DFT results

Crystal, System, Method, Remark, Result
"indium gallium oxide (amorphous, 2 In per 1 Ga)", "O atom (bonded to 3 In and 1 Ga at 1.85 to 2.32 Å), melt-quench model no. 5, without defects", r2SCAN, such values missed their lab check; a learned potential made the glass, nuclear quadrupole coupling constant C_Q of ¹⁷O -3.13 MHz; EFG tensor asymmetry 0.47
"amorphous multicomponent oxide with In, Ga and Zn cations in a mole ratio of 1:3:2", "O atom (bonded to 2 Ga and 1 Zn; 3.01 Å from the defect) at an O vacancy holding one H (charge +1; as H on metal; the missing O was bonded to 1 Ga and 3 Zn; nearest metals Zn at 1.9 Å, Zn at 1.9 Å, Ga at 2.4 Å, Zn at 3.0 Å and Ga at 3.4 Å)", r2SCAN, such values missed their lab check; a learned potential made the glass, nuclear quadrupole coupling constant C_Q of ¹⁷O 6.09 MHz; EFG tensor asymmetry 0.41
"amorphous multicomponent oxide with In, Ga and Zn cations in a mole ratio of 1:1:2", "O atom (bonded to 2 In and 2 Zn; 3.05 Å from the defect) at an O vacancy holding one H (charge -1; as H on metal; the missing O was bonded to 1 In, 1 Ga and 2 Zn; nearest metals In at 1.7 Å, Zn at 2.1 Å, Zn at 2.2 Å, Ga at 2.6 Å and Ga at 3.5 Å)", HSE06 on r2SCAN geometries, "such values missed their lab check; a learned potential made the glass; metals trap two of the electrons, and in HSE06 such forms are almost never as stable as charge +1", nuclear quadrupole coupling constant C_Q of ¹⁷O -1.75 MHz
"indium gallium oxide (amorphous, 3 In per 1 Ga)", "O atom (bonded to 3 In and 1 Ga; 3.03 Å from the defect) at an O vacancy (charge +2; the missing O was bonded to 2 In and 1 Ga; nearest metals Ga at 2.3 Å, In at 2.5 Å, In at 2.5 Å, Ga at 2.6 Å and In at 2.9 Å)", r2SCAN, such values missed their lab check; a learned potential made the glass, nuclear quadrupole coupling constant C_Q of ¹⁷O -3.58 MHz; EFG tensor asymmetry 0.78